First-principles data

bare molybdenum(110), tetrakis(dimethylamido)molybdenum adsorbed on a full inhibitor layer of (dimethylamino)trimethylsilane (bound by SiMe3(NMe2) → SiC5H14N* + ½ H2; 2.0 per nm²), supercell area of 1.54 nm² by rev-vdW-DF2//r2SCAN+rVV10 (remark: not checked against measurements) => adsorption energy of the intact molecule, negative when bound -0.54 eV
amorphous SiO2 with 4.1×10¹⁴ OH/cm², bis(ethylcyclopentadienyl)ruthenium adsorbed on a full inhibitor layer of tris(dimethylamino)(methyl)silane (bound by SiMe(NMe2)3 + H* → SiC5H15N2* + C2H7N; 1.4 per nm²), supercell area of 1.45 nm² by r2SCAN+rVV10 (remark: not checked against measurements; one patch of a glass that a learned potential made; the slab has a lower form) => adsorption energy of the intact molecule, negative when bound -0.90 eV
amorphous HfO2 with 6.7×10¹⁴ OH/cm², H2O adsorbed on a full inhibitor layer of hexafluoroacetylacetone (enol) (bound by Hhfac + OH* → C5HO2F6* + H2O; 2.5 per nm²), supercell area of 1.19 nm² by r2SCAN+rVV10 (remark: this method missed its lab check on layers' densities and losses; one patch of a glass that a learned potential made) => adsorption energy of the intact molecule, negative when bound -0.91 eV
bare tungsten(110), pentakis(dimethylamido)tantalum adsorbed on a full inhibitor layer of (dimethylamino)trimethylsilane (bound by SiMe3(NMe2) → SiC5H14N* + ½ H2; 2.0 per nm²), supercell area of 1.48 nm² by r2SCAN+rVV10 (remark: not checked against measurements) => adsorption energy of the intact molecule, negative when bound -0.63 eV